Simulation summary

[HSE] amorphous InGa3Zn2O8 capped with amorphous Al2O3, O atom (bonded to 1 H at 0.98 Å, 1 Ga at 1.99 Å, 1 Zn at 2.17 Å and 1 In at 2.44 Å; bonded to the added H; 4.0 Å into the amorphous InGa3Zn2O8 from the interface) at Hf on Ga's site with added H (charge +2; 2.5 Å into the amorphous InGa3Zn2O8 from the interface) in a stack (remark: one small model of the interface; includes a wider rearrangement of the stack): ground-state IAO charge of O = -0.84 e